Simulation summary

Q: What does PBEsol give for indium-site tin (site 2 of 2) in In3La9N2 in P-3m1, #164 (1 out of 6)?
A: The energy of substitution is -0.7 eV.

Task: estimate the PBEsol result for the (001) surface of SnIn4Mg4 in I4/mmm, #139 (film 6.6 angstroms in thickness).
Answer: vacuum work function 4.0 eV

Task: estimate the r²SCAN result for Co4Ir2Fe in Amm2, #38.
Answer: net magnetization 1.6 μB per atom

Q: What does HSE06 give for Al4MoNb3 in I4mm, #107?
A: The DOS within ~0.4 eV of E_F is 0.472 states/eV per atom and the mixing enthalpy with respect to P4/nmm MoAl and P4/nmm NbAl is 4.824 meV/atom.

Q: What does r²SCAN give for Rh5Ir3 in P4/mmm, #123?
A: The average volume per atom is 14 A^3/atom.

Q: What does LDA give for the (11-20) surface of InAl4As4Sb in R3m (6.2 Å film)?
A: The electron affinity is 4.9 eV.

Task: estimate the HSE06 result for the (110) surface of GaAlNP in Pmc21 (9.1 Å film).
Answer: γ_surf 0.7 J/m^2

Q: What does PBEsol give for cadmium-site indium in ZnCdMgO3 in C2/m, #12 (dopant: In, 25%)?
A: The calculated largest gap near E_F is 0.276 eV and the calculated electronic gap between occupied and empty levels is 0.000 eV.

Task: estimate the r²SCAN result for the (110) surface of TiRuRhZn in F-43m (10.6 Å film).
Answer: mean NN distance 2.538 Å, film thickness measured between the outermost atomic centers 8.824 Å and shortest interatomic distance 2.476 Å

Task: estimate the LDA result for a sheet of AlSe (aluminum monoselenide) in P63mc, #186 (4-layer-thick film).
Answer: valence band maximum below the vacuum level 5.5 eV

Task: estimate the HSE06 result for the (001) surface of Zr8La in I4/mmm, #139 (film 4.5 angstroms in thickness).
Answer: vacuum work function 3.6 eV

Q: What does PBEsol give for cesium-site potassium in Zn2Mg2CsAs3 in P-4m2, #115 (1 out of 4)?
A: The calculated largest gap near E_F is 0.870 eV and the calculated electronic gap between occupied and empty levels is 0.870 eV.